compound & symmetry & case & method & remark & result \\
\hline
gas-phase reaction Se(NH2)2 → Se(NH2) + NH2 & - & - & a collision-limit estimate on PBE0-D3(BJ) & not checked against measurements & log10(k∞,max/s⁻¹) at 200 °C -6.4; log10(k∞,max/s⁻¹) at 300 °C -2.0; log10(k∞,max/s⁻¹) at 400 °C 1.0 \\
O vacancy with 2 La occupying the place of 2 neighboring Hf in the interfacial region of amorphous HfO$_{2}$ on amorphous In$_{3}$GaZn$_{2}$O$_{8}$ & - & 0.1 Å into the a-HfO$_{2}$ from interface 1 & DFT (r2SCAN) & one site in one model; shallow levels aren't counted & stable charge state at the VBM of amorphous In$_{3}$GaZn$_{2}$O$_{8}$ 2 e; most stable charge state when E$_{F}$ lies at the CBM of a-In$_{3}$GaZn$_{2}$O$_{8}$ 0.00 e \\
GaInO$_{4}$Zn & P2/m & substitutional N on the O site complexed with substitutional N on the O site, Ga and Zn ordered in rows, charge +1, Ci but nearly C2h symmetry, local vibrational mode: the 2nd highest of 3 found about its light atoms & DFT (r2SCAN) & the defect has a further local mode, which wasn't calculated & modal KE fraction on the other defect N 0.35; kinetic energy distribution (KED) fraction for one of the two N atoms in the defect 0.34; mode kinetic energy fraction on the larger contributor of 2 nearby O atoms 0.10; mode kinetic energy fraction on the smaller contributor of 2 nearby O atoms 0.09; kinetic energy fraction of the mode localized on the larger contributor of the 2 Ga neighbors at 1.85 Å from the defect N 0.06; fraction of the mode's kinetic energy on a Ga atom 1.85 Å from the defect's N atom (smaller fraction of 2 such atoms) 0.05 \\
PdSiTi & Pnma & r2SCAN-optimized geometry with lattice parameters b < a < c & r²SCAN + SOC & - & ballistic conductance per unit area across the (111) plane 0.0733 ×10¹⁵ S/m² \\
MgO & - & Mn in an interstitial position & DD-RSH-CAM & a lower state may be missing; the guest may have taken a host atom's site; less sure for a partly filled d or f shell; the host's gap may be too wide; this method missed its lab check & ε(4+/3+) − E$_{v}$ 0.66 eV; E$_{c}$ − ε(4+/3+) 7.87 eV \\
gas-phase ion-pair formation e⁻ + Ta(tBu)Cl4 → TaCl4⁻ + tBu⁺ + e⁻ & - & - & PBE0-D3(BJ)//ωB97X-D3(BJ) & not checked against measurements; a ground state's spin is unsure & thermochemical reaction threshold ΔE(0 K) 6.75 eV \\
first transition state (TS1) along the pathway by which HF breaks the Si–O bond of Si(OSiH$_{3}$)F$_{2}$-OSiH$_{3}$ (a cluster representing SiO$_{2}$) in water & - & 3 further explicit waters, etchant at 1 mol/L, associative path; at this point: Si-F forms and 2 H transfers & ωB97M-V/SMD//B3LYP-D4 & - & Si-O WBO (bond to leaving group) 0.73; IAO-derived charge of the silicon center 2.02 e; IAO partial charge of the leaving oxygen atom -1.01 e; WBI(Si–F, forming) 0.17 \\
layered hexagonal (held flat) GaN with B on 8.33% of the cation sites & - & clamped to the wurtzite phase's (0001) plane at -3% biaxial strain, one quasi-random Ga44B4N48 cell & DFT (r2SCAN) & not checked against measurements & energy relative to the wz film 531.1 meV per formula unit \\
wurtzite CdS & - & Si in an interstitial position, using elemental reference phases for the atomic chemical potentials & hybrid DFT (HSE06) & a lower state may be missing; the guest may have taken a host atom's site; not checked against measurements & charge-state +4 formation energy (E$_{F}$ at the VB maximum) -1.76 eV \\
an adlayer of atomic N on Si-terminated HfSi(210) (axes b < c < a) & - & 1.07 nm² cell & RPBE//rev-vdW-DF2 & not checked against measurements & mean formation energy per adsorbate at 0.9 per nm², against N$_{2}$(g) -0.86 eV; mean formation energy per adsorbate at 3.7 per nm², against N$_{2}$(g) -0.83 eV; mean formation energy per adsorbate at 5.6 per nm², against N$_{2}$(g) -0.79 eV; mean formation energy per adsorbate at 7.5 per nm², against N$_{2}$(g) -0.78 eV \\
gaseous Ni(SiHCl2)Cp & - & - & ωB97X-D3(BJ) & a ground state's spin is unsure & permanent dipole moment 1.48 D \\
amorphous HfO2 with 6.7 OH per nm² & - & reaction O-H* + Ru(dmbd)(CO)3 → O-Ru(CO)3(dmbd·H)* (Ru(dmbd)(CO)3 = tricarbonyl(2,3-dimethylbutadiene)ruthenium), 1.19 nm² cell, gas at 10 Pa & transition-state theory on optB88-vdW//r²SCAN+rVV10 & r2SCAN+rVV10 missed its lab check on sticking probabilities; a lower path may exist; one patch of a glass that a learned potential made; the product can fall back, so it assumes a further step that takes 1 s; with estimated vibrations & log10(r$_{net}$ / s⁻¹) per site at 150 °C, competing reactions neglected -12.1; log10(r$_{net}$ / s⁻¹) per site at 250 °C, competing reactions neglected -12.5; log10(r$_{net}$ / s⁻¹) per site at 350 °C, competing reactions neglected -12.8; log10(r$_{net}$ / s⁻¹) per site at 450 °C, competing reactions neglected -13.0 \\
gas-phase dissociation Zr(OiPr)2 → Zr(OiPr) + OiPr & - & - & ωB97M-V//ωB97X-D3(BJ) & not checked against measurements; a ground state's spin is unsure; spin-contaminated & BDE at 0 K 4.94 eV \\
reaction 2 Co(iPr-dad)2(g) + SiCl4(g) → Co2Si(s) + 4 CH3CN(g) + 2 C2H4(g) + 10 C2H2(g) + 4 H2(g) + 4 HCl(g) + 4 NH3(g) & - & iPr-dad: 1,4-diisopropyl-1,4-diazabutadiene & ωB97M-V with measured sublimation enthalpies and rev-vdW-DF2's formation energy of the solid & this method missed its lab check & enthalpy of reaction at 298 K 28.70 eV \\
single Sn adatom on a free-standing pristine InSe monolayer & - & - & rev-vdW-DF2 on r²SCAN+rVV10 geometries & not checked against measurements & through-plane migration barrier across the sheet from the landing site 1.61 eV \\
Si–Sn bond oxidation in Si(OH)$_{3}$-SnH$_{3}$ (SiGeSn model cluster) by aqueous HO$_{2}$⁻ & - & stepwise oxidation mechanism, 3 additional explicit waters, etchant concentration 1 mol/L & LC-ωPBE-D3(BJ)/SMD//B3LYP-D4 & this method missed its lab check & relative Gibbs energy of the pre-reactive complex (25 °C, separated reactants as zero) -19.6 kJ mol⁻¹; free energy of the Si–O bond-forming transition state TS1 relative to the isolated reactants at 25 °C 23.5 kJ mol⁻¹; Gibbs energy of the addition intermediate at 25 °C measured from the isolated reactants 17.2 kJ mol⁻¹; relative Gibbs energy of the post-reaction complex (25 °C, separated reactants as zero) -460.4 kJ mol⁻¹ \\